DFT results

Compound	Symmetry	Case	Theory	Remark	Result
ferroelectric orthorhombic hafnium dioxide	-	Mg dopant on a Hf site paired with a C dopant on an O site, charge +2, at a 3-fold site of O, C1 symmetry, local vibrational mode: the highest of 3, mainly a stretch of O-C	PBEsol at r²SCAN's lattice	its lab check passed, but had no case like this	vibrational frequency in the harmonic approximation 1288 cm^-1
gallium(III) antimonide	#216	[221] tensile deformation with full transverse and shear relaxation	r²SCAN	-	E_strain at tensile strain ε = 1% 0.9 meV atom⁻¹; E_strain at tensile strain ε = 2.5% 5.2 meV atom⁻¹; E_strain at tensile strain ε = 5% 19.9 meV atom⁻¹; E_strain at tensile strain ε = 7.5% 42.7 meV atom⁻¹; E_strain at tensile strain ε = 10% 72.0 meV atom⁻¹; E_strain at tensile strain ε = 12.5% 106.6 meV atom⁻¹
reaction AlH(CH3)2* → AlH(CH3)* + CH3* on the Al/Ni termination of NiAl(110) precovered by PF3 at 3.2 per nm²	-	A = 0.94 nm²	RPBE//rev-vdW-DF2	-	transition-state energy relative to the adsorbed reactant 0.48 eV; transition-state energy relative to the separately adsorbed products 0.65 eV; ETS relative to the gas-phase reactant 0.02 eV; transition-state energy relative to that on the clean surface, both referenced to the gas phase 0.55 eV
substitutional Pd at the Si site 3.3 Å below the Ni/Si-terminated NiSi(010) surface	-	indices refer to a cell with b < a < c	BEEF-vdW on rescaled rev-vdW-DF2 geometries	the same calculation in rev-vdW-DF2 missed its lab check on pure metals	substitution energy of Pd for Si relative to bulk Pd and bulk Si 0.84 eV; ΔE_seg (this site minus the equivalent site at 5.0 Å depth) -0.54 eV
H2(ads) → 2 H(ads) on Ru(0001) with 6.9 preadsorbed Cl atoms per nm²	-	A = 1.02 nm²	RPBE//rev-vdW-DF2	any barrier to entering the layer is left out	ETS relative to the gas-phase reactant 0.45 eV
N2H4* + Cl* → NH2NH* + HCl* over Mo(110) at an Cl precoverage of 5.3 per nm²	-	A = 1.12 nm²	harmonic transition-state theory on r²SCAN+rVV10//rev-vdW-DF2	the same calculation in rev-vdW-DF2 missed its lab check on clean surfaces' barriers; the layer rearranges into a higher form than its reference, and a lower one may exist	log10 of the forward rate constant in site⁻¹ s⁻¹ at 200 °C and unit coverages -1.7; log10 of the forward rate constant in site⁻¹ s⁻¹ at 300 °C and unit coverages 1.0; log10 of the forward rate constant in site⁻¹ s⁻¹ at 400 °C and unit coverages 3.0
amorphous oxide of In and Ga in the atomic ratio 1:1	-	Ga atom (bonded to 5 O; 2.72 Å from the defect) at an O vacancy holding two H (charge +2; as one H on metal and a hydroxyl; the missing O was bonded to 2 In and 1 Ga; nearest metals Ga at 1.8 Å, In at 2.3 Å, In at 2.9 Å, In at 3.7 Å and Ga at 3.7 Å)	r²SCAN	not checked against measurements; a learned potential made the glass; without the cell's charged background, about 0.2 eV higher per unit of positive charge; with the core hole its sign may differ	Ga 1s XPS binding energy shift (initial-state approximation) referenced to the mean of all Ga sites in the defect-free film -0.14 eV; initial-state Ga 1s core-level shift (CLS) from the same atom's binding energy in the pristine structure 0.28 eV
HO2⁻-mediated oxidation of the Si-C linkage of Si(OSiH3)2(OH)-CH3 (cluster model of low-k OSG) in water	-	extra explicit H2O: 3, etchant: 1 mol/L, reaction type: multistep oxidation	PBE0-D3(BJ)/SMD//B3LYP-D4	this method missed its lab check	free energy of the pre-reaction complex with respect to the isolated reactants at 25 °C -8.7 kJ/mol; G_rel of the 1st TS (forming Si–O bond, 25 °C, zero at separated reactants) 41.5 kJ/mol; G(adduct intermediate) − G(separated reactants) at 25 °C 30.3 kJ/mol; relative free energy of the second TS (reference: separated reactants), C–O bond forming as the Si–C and O–O bonds break, with transfer of H, 25 °C 108.2 kJ/mol; ΔG of the product complex vs. separated reactants (25 °C) -340.9 kJ/mol
an extra F atom in amorphous W4N	-	in one cell, at the most stable site, with nearby atoms W 2.11, W 2.12, W 2.27 Å away, without zero-point energy	PBEsol on rescaled r²SCAN geometries	not checked against measurements; a most stable site has a host atom moved to another place, and a lower one may have been missed; a learned potential made the glass	absorption energy per atom at the most stable site relative to F2 gas -1.81 eV
Si–N bond cleavage in the silicon nitride cluster model SiF3-N(SiH3)2 by HF with acetic acid in aqueous solution	-	3 additional explicit water molecules, 1 M preassociated etchant, alternative associative pathway, not the lowest path found	LC-ωPBE-D3(BJ)/SMD//B3LYP-D4	this method missed its lab check; ωB97M-V's Si-N barriers are far below those from measured etch rates	ΔG‡(25 °C, largest rise from reactants or any earlier minimum) 30.0 kJ/mol
gas-phase reaction BCl(CH3)2 + HCl → BCl2CH3 + CH4	-	-	ωB97X-D3(BJ)	-	ΔSr(T = 298 K, P = 1 bar) -12.6 J/(mol K); ΔZPE of reaction 7.1 kJ/mol
a-InGaZnO (In:Ga:Zn = 1:4:1)	-	Ga atom (bonded to 4 O; 2.43 Å from the defect) at an O vacancy holding two H (charge +2; as one H on metal and a hydroxyl; the missing O was bonded to 1 In, 1 Ga and 1 Zn; nearest metals Ga at 2.0 Å, In at 2.2 Å, Zn at 2.2 Å, Ga at 3.2 Å and Ga at 3.8 Å)	HSE06 on r²SCAN geometries	such values missed their lab check; a learned potential made the glass; the sign means little, as η is near 1	gallium-71 quadrupolar coupling C_Q -22.8 MHz
reaction Al(EtCp)I* → AlI* + (EtCp)* on Al-terminated Ni2Al3(10-11)	-	-	harmonic transition-state theory on rev-vdW-DF2	this method missed its lab check on barriers; no saddle, as the path falls straight to the products	base-10 logarithm of the forward reaction rate constant in s⁻¹ at 200 °C 10.6; base-10 logarithm of the forward reaction rate constant in s⁻¹ at 300 °C 11.0; base-10 logarithm of the forward reaction rate constant in s⁻¹ at 400 °C 11.2; lg(k_rev/s⁻¹) at 300 °C, site-normalised, unit coverages 6.5
diamond-cubic germanium	-	C at a substitutional site paired with Bi at a substitutional site, total magnetic moment 1 μB for q = 0 and 0 μB for q = -1	r²SCAN	one charge would lose its carrier to a band; such values missed their lab check	Franck–Condon relaxation energy in charge state 0 after a vertical transition from charge state -1 0.08 eV; Huang–Rhys factor for lattice relaxation after the charge-state change -1 → 0, evaluated in charge state 0 5.2; effective phonon energy ħΩ in charge state 0, along the 0/-1 configuration coordinate 15 meV; effective phonon energy ħΩ in charge state -1, along the 0/-1 configuration coordinate 12 meV; PL FWHM (0 K, hole capture, initial charge -1) 0.10 eV
3C-gallium monophosphide	-	O dopant on a P site paired with a N dopant on a P site, charge 0, spin 1/2, about Cs symmetry, nucleus: Ga with 1 N at 2.02 Å and 3 P at 2.38 to 2.40 Å, 3.35 Å from the atom with the most spin	HSE	the isotropic part lacks core polarization	⁶⁹Ga A-tensor eigenvalue of least magnitude 89.7 MHz; intermediate-magnitude principal value of the ⁶⁹Ga hyperfine tensor 91.0 MHz; principal value of A(⁶⁹Ga) with the greatest magnitude 105 MHz
bare Ta(110) surface	-	reaction Si2H6 → SiH3* + SiH3* (dissociative adsorption), surface supercell of 1.23 nm²	RPBE//r²SCAN+rVV10	not checked against measurements; other bonds change too	ΔE_rxn from the separated reactants to the product -3.96 eV
monoclinic-phase (001) HfO2 on top of a-SiO2	-	Hf atom (bonded to 5 O at 1.92 to 2.18 Å; 3.6 Å from the defect's centre; 1.2 Å into the monoclinic HfO2 from the interface) at an O vacancy (charge +2; 3.4 Å into the monoclinic HfO2 from the interface) in a stack	r²SCAN ΔSCF on HSE06 geometries	atoms' shifts narrowly missed their lab check; one small model of the interface; atoms move off their sites; the defect has rebonded away from its first site; the frozen core made Hf's shifts 21% too large in test molecules	Hf 4f core-level shift relative to the mean binding energy inside the defect-free monoclinic HfO2 1.08 eV
strontium monoxide(210)	#225	Sr atom 2.11 Å beneath the outermost atom of a relaxed 1×1 slab, Sr–O-terminated on both sides, thickness 16.2 Å, interlayer spacing 1.15 Å at the cleavage plane	r²SCAN	may depend on the slab's thickness	outward displacement from the ideal bulk position 0.13 Å; in-plane displacement from the bulk position 0.03 Å; net Bader charge 1.53 e; shortest Sr-O interatomic distance 2.435 Å
shorted thin-film capacitor of wurtzite-structured Al0.67Sc0.33N(0001) with V-terminated VN(111) as top and bottom electrodes	-	8-cation-layer film, minority cations ordered in zigzag chains, NaCl-type VN electrodes strained to the film's lattice, monodomain, sharp interfaces	self-consistent HSE06 on r²SCAN+rVV10 geometries	not checked against measurements; an electrode reconstructed; a hybrid is unreliable in the metal	out-of-plane E-field in the film (negative if depolarizing) 4.7 MV/cm
initially clean Si(100)-p(2×2) with buckled dimers after adsorption of 8.5 I atoms per nm²	-	cell area 1.18 nm²	rev-vdW-DF2//r²SCAN+rVV10	a rebuilt layer, which a real surface needn't reach; r2SCAN+rVV10 missed its lab check on level shifts	vacuum potential energy step change from the unmodified surface, relative to the deep-slab potential 0.43 eV
reaction H2* → 2 H* on Al-terminated RuAl(100) precovered with 20.5 H per nm²	-	A = 1.07 nm²	r²SCAN+rVV10//rev-vdW-DF2	not checked against measurements	reaction energy for separately adsorbed reactants and products 0.52 eV
α-cristobalite SiO2(101) with 4.9 single silanols per nm²	-	band of the twist of CH2 bonded to two C (mixed with the bend of CH bonded to two C and Ir; the lower in wavenumber of 2 such; one mode per cell) at the reacting site after the step O-H* + Ir(MeCp)(chd) → O-Ir(chd)* + MeCpH (chd = 1,3-cyclohexadiene), 1.6 nm² cell	rev-vdW-DF2	such values missed their lab check in r2SCAN+rVV10; the product may have lower forms	vibrational frequency in the harmonic approximation 1167 cm^-1
wurtzite ZnO	P63mc	Cu on Zn's site next to N on O's site, in its lowest form at each charge	HSE	not checked against measurements	lowest principal value of the elastic dipole tensor for q = +2, EF = E_VBM (positive = expansive) 10.4 eV; intermediate principal component of the defect elastic dipole in charge state +2, Fermi energy at the valence-band maximum, positive for a defect that expands the host 19.3 eV; maximum eigenvalue of the elastic dipole tensor Pij for q = +2 and EF = E_VBM (positive = expansive) 21.3 eV
amorphous In-Ga oxide (In:Ga = 3:1)	-	O atom (bonded to 4 In; 2.86 Å from the defect) at an O vacancy (charge 0; the missing O was bonded to 3 In and 1 Ga; nearest metals In at 1.5 Å, In at 2.4 Å, Ga at 2.5 Å, In at 2.6 Å and In at 2.8 Å)	LAK on r²SCAN geometries	such values missed their lab check; a learned potential made the glass; it may ionize in a larger cell; includes a lasting rearrangement of the glass	¹⁷O quadrupolar coupling constant C_Q 2.80 MHz
the gas-phase dissociation SbMe2(NEt2) → SbMe(NEt2) + CH3	-	-	B2GP-PLYP-D3(BJ)//ωB97X-D3(BJ)	not checked against measurements	ΔE_diss(0 K) 2.35 eV
an O vacancy near the interface of amorphous HfO2 on amorphous Al2O3	-	1.9 Å into the amorphous Al2O3 from interface 1, at a site bonded to 3 Al	HSE	one site in one model; not converged with the cell's size; a lower structure may be missing; this method missed its lab check; includes rebonding	mass-weighted displacement ΔQ between charge states +2 and 0 13.7 amu^½ Å
vitreous MgSiO3	-	one N2 molecule, lowest-energy interstitial site of one cell, centre 2.3 Å from the nearest pristine host atom, shortest contact with the host N···Mg 2.39 Å, static configuration	r²SCAN+rVV10	a learned potential made the glass; bonds of the glass change	total Bader charge of the molecule -0.07 e; length of the intramolecular bond (r_intra) 1.112 Å; maximum host-atom displacement 1.41 Å; deformation energy of the glass 0.25 eV; locked-in strain energy following removal of the guest species 0.10 eV
wurtzite GaN	P63mc	Be on Ga's site next to Ca on Ga's site, net spin 1 μB at charge -1 and 0 μB at charge -2	DD-r²SCAN	the pair isn't bound at some charges; from an extrapolated curve; such barriers missed their lab check, and real ones can be far lower	classical h⁺ capture barrier (CCD curve crossing, q_initial = -2) 0.47 eV
reaction Ir(Cp)* + O* → Ir(cyclo[CCHCHCHCH])* + OH* on Ir(100)	-	-	harmonic transition-state theory on optB88-vdW//rev-vdW-DF2	the same calculation in rev-vdW-DF2 missed its lab check on barriers; an adsorbate's ring lies on the surface, and has nearly left its metal	lg(k_rev/s⁻¹) at 300 °C, site-normalised, unit coverages 2.9
antipolar orthorhombic (Pbca) HfO2 doped with 12.5 cat.% La, charge-compensated by oxygen vacancies on 3.12% of the O sites	-	on a (001) polar-phase template at +2% epitaxial strain, in its own energetically favored orientation, one Hf28La4O62 quasirandom configuration	r²SCAN+rVV10	not checked against measurements; the polar phase is strongly distorted	energy referenced to the polar Pca21 film -14.7 meV per formula unit
Hf0.5Zr0.5O2, tetragonal, S.G. P42/nmc, cation sites 12.5% Sc and 6.25% Mo	-	0 GPa, Hf13Zr13Sc4Mo2O64 quasirandom supercell, single configuration	r²SCAN+rVV10	-	mean Z* of Sc 4.05 e; mean Z* of Hf 5.35 e; mean Z* of Zr 5.44 e; mean Z* of Mo 6.03 e; mean Z* of O -2.63 e
intermediate state of parallel-stacked bilayer GaS midway between the AbbA BccB and AbbA CaaC configurations	-	under a normal load of 8 GPa, stacking sequence read from the bottom, uppercase = anion	rev-vdW-DF2	not checked against measurements	energy or enthalpy relative to AbbA BccB stacking 73.63 meV per unit cell; van der Waals gap (distance between facing atomic planes) 2.604 Å